ZnSnAs2 [P-4m2, #115], 300 K; r2SCAN+rVV10; lattice thermal conductivity (a) 22 W/(m K); lattice thermal conductivity (b) 22 W/(m K); lattice thermal conductivity (c) 19 W/(m K); vs measured: ZnSnAs2 (chalcopyrite, I-42d): thermal conductivity = 15 W/(m K) (300 K)
CuCoAlO4 [P4_122, #91], 300 K; r2SCAN+U; lattice thermal conductivity 29 W/(m K); isotopically pure lattice thermal conductivity 29 W/(m K); lattice thermal conductivity in 100 nm grains 12 W/(m K); lattice thermal diffusivity 9.4 mm²/s; isochoric heat capacity 3.08 MJ/(m³ K); heat capacity weighted anharmonic linewidth percent of frequency 0.71